DFT results

lead sulfide Pb8S11 (#5), temperature: 300, bands: hse06, carriers: holes, doping: 19; phonons at Γ and the response to a field (r²SCAN+rVV10); total (electronic + ionic) dielectric constant passed to AMSET 137.3; polar phonon effective energy ħω_eff 26 meV
CLi2O2Sc2 (#166); PBEsol, of the electrons alone, at long wavelengths; optical refractive index 3.222; linear birefringence 1.377
magnesium cadmium iodide MgCdI4 (#164); r²SCAN+rVV10; magnetic moment 0.0 Bohr magnetons per atom
Bi2Ti2O7 (Ima2); DD-r²SCANH with spin-orbit coupling; theoretical VBM–CBM gap 3.8 eV [measured: Bi2Ti2O7 (pyrochlore, Fd-3m): band gap 2.8 eV (approximate)]
CaHf3S6 (C2/m); GGA-PBEsol; shear modulus 37 GPa; Young's modulus of elasticity 89 GPa
ClK3Se3 (#38); r²SCAN+rVV10; formation energy from the elements -1.3 eV atom⁻¹
Cl5Cs2I (#11); r²SCAN; compression modulus 10 GPa
BaI2O6 (#9); DD-r²SCANH with spin-orbit coupling; DD-r²SCANH Eg(min. direct) − Eg(fundamental) 0.07 eV
copper silver phosphide CuAgP4 (#7); r²SCAN; compression modulus 88 GPa
bismuth niobium oxide BiNbO4 (#13), (100) slab; r²SCAN; E_surf 0.6 J m⁻²
lead thorium oxide PbTh2O2 (#139), (112) slab; r²SCAN; E_surf 1.1 J m⁻²
AsSSc(001) surface (#62); r²SCAN (remark: may be polar); E_surf 0.6 J m⁻²